DFT results

CsMg2Ca2As3 [Pmmm]; PET-MAD-S 1.6 (machine-learned potential); bulk modulus B: 24 GPa